Q: What does PBE+SOC give for α-Sn in Fd-3m, No. 227 (+3% (001) biaxial strain)?
A: The electronic density of states near the Fermi level (within about 0.2 eV) is 0.091 states/eV per atom.

Q: What does PBEsol give for AuCu3-type Pd3Mg?
A: The electronic density of states near the Fermi level (within about 0.2 eV) is 0.926 states/eV per atom, the average band velocity magnitude at EF is 3.351 10⁵ m/s, the Hill shear modulus is 49.00 GPa, the Young's modulus (Voigt–Reuss–Hill average) is 132.8 GPa, the C11 is 186.8 GPa and the C12 is 135.3 GPa.

Q: What does PBEsol give for WMoBSi in P3m1, No. 156?
A: The electronic density of states near the Fermi level (within about 0.2 eV) is 0.666 states/eV per atom, the average band velocity magnitude at EF is 3.634 10⁵ m/s, the Drude plasma energy ħω_p averaged over directions is 4.919 eV, the basal-plane Drude plasma energy ħω_p is 4.723 eV, the unscreened plasma frequency along c is 5.291 eV and the directionally averaged resistivity–mean free path product is 9.131 10⁻¹⁶ Ω m².

Q: What does r2SCAN give for alpha-NiS (under uniaxial strain of -2.4% in the [1-100] direction, other dimensions fixed)?
A: The electronic density of states near the Fermi level (within about 0.2 eV) is 0.619 states/eV per atom, the Drude plasma energy ħω_p averaged over directions is 4.546 eV, the directionally averaged resistivity–mean free path product is 10.97 10⁻¹⁶ Ω m², the strain energy Es is 4.710 meV per atom and the uniaxial stress (tension positive) is -4.938 GPa.

Q: What does PBEsol give for rock-salt HfC (+1% (110) biaxial strain)?
A: The electronic density of states near the Fermi level (within about 0.2 eV) is 0.145 states/eV per atom, the Drude plasma energy ħω_p averaged over directions is 3.542 eV, the directionally averaged resistivity–mean free path product is 27.38 10⁻¹⁶ Ω m², the strain energy Es is 4.166 meV per atom and the mean in-plane stress σ∥ (positive = tensile) is 5.406 GPa.

Task: estimate the PBEsol result for D022 TiAl3 (under 3 GPa).
Answer: electronic density of states near the Fermi level (within about 0.2 eV) 0.421 states/eV per atom, average band velocity magnitude at EF 4.695 10⁵ m/s, Drude plasma energy ħω_p averaged over directions 4.297 eV, basal-plane Drude plasma energy ħω_p 4.420 eV, unscreened plasma frequency along c 4.040 eV and directionally averaged resistivity–mean free path product 14.20 10⁻¹⁶ Ω m²

Task: estimate the PBEsol result for Ti3AlC in Pm-3m.
Answer: electronic density of states near the Fermi level (within about 0.2 eV) 0.578 states/eV per atom, Drude plasma energy ħω_p averaged over directions 3.107 eV and directionally averaged resistivity–mean free path product 15.98 10⁻¹⁶ Ω m²

Q: What does PBEsol give for monteponite (CdO) ((111) plane strained biaxially by +1.5%, remaining dimensions unchanged) (remark: doubtful)?
A: The electronic density of states near the Fermi level (within about 0.2 eV) is 0.048 states/eV per atom.

Task: estimate the AM05 result for purple plague (AuAl2) (-1% (001) biaxial strain).
Answer: electronic density of states near the Fermi level (within about 0.2 eV) 0.298 states/eV per atom, average band velocity magnitude at EF 10.98 10⁵ m/s, strain energy Es 1.266 meV per atom and mean in-plane stress σ∥ (positive = tensile) -1.198 GPa

Q: What does PBEsol give for TiAl2 in Cmcm, No. 63 (lattice fixed to that of TiSi2)?
A: The electronic density of states near the Fermi level (within about 0.2 eV) is 0.533 states/eV per atom.

Task: estimate the PBE result for TiWMoAl5 in P4/mmm, No. 123.
Answer: electronic density of states near the Fermi level (within about 0.2 eV) 0.706 states/eV per atom

Task: estimate the MS2 result for TiTaNbC3 in I4mm, No. 107.
Answer: electronic density of states near the Fermi level (within about 0.2 eV) 0.310 states/eV per atom

Task: estimate the r2SCAN result for dhcp Ag (-4.5% (0001) biaxial strain).
Answer: electronic density of states near the Fermi level (within about 0.2 eV) 0.252 states/eV per atom, average band velocity magnitude at EF 14.85 10⁵ m/s, Drude plasma energy ħω_p averaged over directions 9.480 eV, basal-plane Drude plasma energy ħω_p 9.580 eV, unscreened plasma frequency along c 9.277 eV and directionally averaged resistivity–mean free path product 8.266 10⁻¹⁶ Ω m²
In the lab, unstrained Ag (Fm-3m) shows a plasma energy of 9.1 eV (300 K, infrared Drude fit), a plasma energy of 9 eV (approximate, Drude plasma energy) and a plasma energy of 9.2 eV (Drude plasma energy).

Q: What does PBEsol give for SrZn5 in P6/mmm?
A: The electronic density of states near the Fermi level (within about 0.2 eV) is 0.337 states/eV per atom.

Task: estimate the PBEsol result for TiAgAl2 in P4/mmm, No. 123.
Answer: electronic density of states near the Fermi level (within about 0.2 eV) 0.484 states/eV per atom, average band velocity magnitude at EF 4.630 10⁵ m/s, Hill shear modulus 65.45 GPa, Young's modulus (Voigt–Reuss–Hill average) 166.1 GPa, C11 192.4 GPa and C12 80.29 GPa

Q: What does PBE give for Mo3NbN4 in P4/mmm, No. 123?
A: The electronic density of states near the Fermi level (within about 0.2 eV) is 0.688 states/eV per atom.

Q: What does r2SCAN give for NaCl-type ScSb (under 3 GPa)?
A: The electronic density of states near the Fermi level (within about 0.2 eV) is 0.147 states/eV per atom.

Task: estimate the LDA result for NbO in Pm-3m (at 6 GPa).
Answer: electronic density of states near the Fermi level (within about 0.2 eV) 0.355 states/eV per atom

Q: What does PBEsol give for ordered Hf0.5Zr0.5N in P-6m2, No. 187?
A: The electronic density of states near the Fermi level (within about 0.2 eV) is 0.261 states/eV per atom, the average band velocity magnitude at EF is 4.921 10⁵ m/s, the Hill shear modulus is 163.7 GPa, the Young's modulus (Voigt–Reuss–Hill average) is 408.9 GPa, the C11 is 524.5 GPa and the C12 is 151.4 GPa.

Task: estimate the r2SCAN+rVV10 result for K in Im-3m, No. 229 (under 6 GPa).
Answer: electronic density of states near the Fermi level (within about 0.2 eV) 0.651 states/eV per atom and average band velocity magnitude at EF 7.895 10⁵ m/s

Q: What does PBEsol give for ReP2 in P63/mmc, No. 194?
A: The electronic density of states near the Fermi level (within about 0.2 eV) is 0.450 states/eV per atom.

Q: What does WC give for delta-TiH2?
A: The electronic density of states near the Fermi level (within about 0.2 eV) is 0.567 states/eV per atom and the average band velocity magnitude at EF is 1.930 10⁵ m/s.

Q: What does LDA give for TiAgPt2 in P-6m2, No. 187 (lattice fixed to that of TiAgAl2)?
A: The electronic density of states near the Fermi level (within about 0.2 eV) is 0.935 states/eV per atom, the average band velocity magnitude at EF is 3.820 10⁵ m/s and the highest spin moment of any atom is 0.000 Bohr magnetons.

Q: What does PBE give for A15 Mo3Ga in Pm-3n, No. 223?
A: The electronic density of states near the Fermi level (within about 0.2 eV) is 0.440 states/eV per atom.